First-principles data

Within r2SCAN, As substitution for Si at the (114)[1-10] symmetric tilt GB in C11b-type MoSi2 (substituting for Si 1.6 Å from the boundary plane, one solute atom per 0.81 nm²) (remark: not checked against measurements) is found to have an energy change on moving the solute from a substitutional site in bulk MoSi2 to the segregation site of -0.10 eV.
Ta replacing Si at the coincidence heterointerface of the tetragonal polymorph of MoSi2, (110) face, and the Ti-terminated (111) face of TiN (one solute atom per 0.71 nm², matched at 4:9 surface cells, rotated by 0.1°, TiN strained by 0.9% and 0.6%) was studied in RPBE (remark: not checked against measurements; an idealized interface, with no sites tried inside the TiN), where its segregation energy at the most stable site, relative to a substitutional site in bulk MoSi2 (negative = favorable segregation) equals -1.06 eV.
Within r2SCAN, Sb-on-Si substitution at the tetragonal-MoSi2(110)/α-quartz-SiO2(0001) coincidence interface, O-terminated on the SiO2 side (substituting on the most open Si site, one solute atom per 1.59 nm², matched at 9:7 surface cells, rotated by 19°, SiO2 strained by 4.4% and 4%) (remark: not checked against measurements; an idealized interface, with no sites tried inside the SiO2; the partner has distorted) is found to have an energy change on moving the solute from a substitutional site in bulk MoSi2 to the segregation site of -1.87 eV.
Within r2SCAN, S substituting for Si at the coincidence interface of tetragonal MoSi2(110) with Ti(0001) (substituting for Si 1.0 Å from the interface plane, one solute atom per 0.71 nm², matched at 4:9 surface cells, rotated by 0.1°, Ti strained by 2.8% and 2.5%) (remark: not checked against measurements; an idealized interface, with no sites tried inside the Ti; a lower structure may exist; a lower, rearranged form isn't counted) is found to have an energy change on moving the solute from a substitutional site in bulk MoSi2 to the segregation site of -1.20 eV.